Calculated properties

Compound & Symmetry & System & Functional & Remark & Result & measured \\
\hline
orthorhombic AgS$_2$ & Fmmm, orthorhombic & 2D sheet, 2 monolayers & r²SCAN+D3(BJ) & - & IP 5.51 eV & - \\
cubic AuBi & Fm$\bar{3}$m, cubic & - & r²SCAN+SOC & - & calculated energy band gap 0.00 eV & - \\
tetragonal Zn$_3$Al & P4/mmm, tetragonal & neutral Zn vacancy defect (Vac$_\text{Zn}$) (next to 4 Al and 8 Zn), 32-atom simulation cell, Al-rich chemical potentials & DFT-HSE06 & doubtful: it includes the strain energy of another functional's geometry & energy of formation 0.27 eV & - \\
orthorhombic In$_2$Al$_2$PAs$_3$ & Cmm2, orthorhombic & - & DFT (LDA) & - & hole effective mass (harmonic mean over directions) 0.154 m_0 & - \\
orthorhombic Sn$_3$Ge$_5$C$_2$ (100) surface & Imm2, orthorhombic & d$_{slab}$ = 7.7 Å & MS-B86bl & doubtful: it includes the strain energy of another functional's geometry & E$_{surf}$ 0.57 J/m^2 & - \\
zinc-blende SiGe & F$\bar{4}$3m, cubic & Zn dopant on a Si site (Zn$_\text{Si}$), sublattice concentration 1/27 & DFT (LDA) & doubtful: the moment doesn't fit the electron count, so bands are partly filled on this k-mesh & net spin magnetization integrated over the cell 0.750 μ_B; maximum atom-resolved spin moment 0.085 μ_B & - \\
Ti4C3O & Cmmm & neutral Ti vacancy (next to 4 C and 2 O), 32-atom cell, from the pure elements & DFT-HSE06 & doubtful: it includes the strain energy of another functional's geometry & energy of formation 5.05 eV & - \\
monoclinic Mg$_2$Cd$_2$STe$_3$ & Pm, monoclinic & Cl dopant on a S site (Cl$_\text{S}$), sublattice concentration 1/4 & DFT-r2SCAN & - & ΔE$_{sub}$ 1.06 eV & - \\
Hf$_3$Ti$_2$In & - & slab cut parallel to the (010) plane, t$_{film}$ ≈ 13 Å, surface ∥ parent {110}_tet, Mn replacing the outermost Ti & DFT-r2SCAN & - & average DOS within approximately ±0.2 eV of the Fermi level 0.743 states/eV per atom; spin polarisation of the electronic states near the Fermi level -10.29 %; maximum atom-resolved spin moment 4.101 μ_B & - \\
AgCu$_4$Al$_2$ & - & slab cut parallel to the (100) plane, thickness t ≈ 8 Å (ordered-cell indices) & optB88-vdW & - & electron work function 4.36 eV & - \\
WO3 & P4/nmm & - & r²SCAN+rVV10 & - & calculated width of the largest electronic gap close to E$_F$ 0.933 eV; calculated energy separation between the highest filled and lowest empty states 0.933 eV & WO3 (monoclinic, P21/c): band gap 2.8 eV \\
triclinic La$_2$IrAgZn & P$\bar{1}$, triclinic & neutral Zn-on-La antisite (Zn$_\text{La}$) (3-fold site), 30-atom supercell & DFT-HSE06 & - & average DOS within approximately ±0.4 eV of the Fermi level 0.518 states/eV per atom & - \\